Simulation summary

Crystal & Space group & Functional & Result \\
\hline
MgPd₃ & Fm3̄m & r2SCAN meta-GGA & bare conduction-electron plasma energy E_p 2.73 eV; lowest plasmon energy 6.90 eV; −ε_1/ε_2 at 633 nm 0.31; solar-weighted absorptance of an optically thick sample 39 %; T_lum (film thickness 10 nm) 23 %; average interband contribution to Im(ε) in the 800–2500 nm range 39 \\
K₂CuIBr₆ & I4/mmm & r2SCAN+rVV10 & effective mass of conduction electrons within the a–b plane 0.19 mₑ; electron effective mass m_e* along the c direction 2.4 mₑ \\
BaAgZn₂Ga & Imm2 & r2SCAN meta-GGA & modulus of elasticity in shear 19.3 GPa; elastic modulus 51.5 GPa; Poisson's coefficient ν 0.33; mass density 6.55 g/cc; bulk modulus under hydrostatic loading 51.8 GPa; universal anisotropy index A^U 1.2 \\
Mn₂FeWO₆ & P1 & r2SCAN+U & rate of change of the band gap with pressure -23.5 meV/GPa; computed volume deformation potential of the band gap a_V 3.38 eV; relative change in magnetic moment per unit volumetric strain, (dM/M)/(dV/V) 0.07; bulk modulus under hydrostatic loading 144 GPa \\
Ba₅Ag₄In & P4/mmm & r2SCAN meta-GGA & average net Bader charge per Ba atom 1.13 e; average net Bader charge per Ag atom -1.11 e; average net Bader charge per In atom -1.19 e \\
MnF₃ & P4₂/mnm & r2SCAN+U & valence-band hole effective mass within the ab plane 1.3 mₑ \\
VO(H₂PO₂)₂·H₂O & C2/c & r2SCAN+U+rVV10 & V 3d orbital occupancy per atom 3.0; normalized first moment of the occupied V 3d projected density of states about the VBM -3.04 eV; H 1s orbital occupancy per atom 0.8; normalized first moment of the occupied H 1s projected density of states about the VBM -6.10 eV; P 3p orbital occupancy per atom 1.9; normalized first moment of the occupied P 3p projected density of states about the VBM -6.60 eV \\
FeCo₇Ni₄ & P1̄ & r2SCAN meta-GGA & Co–Ni nearest-neighbor distance 2.39 Å; d_NN(Co–Co) 2.41 Å; Fe–Co nearest-neighbor distance 2.41 Å; Fe–Ni nearest-neighbor distance 2.41 Å \\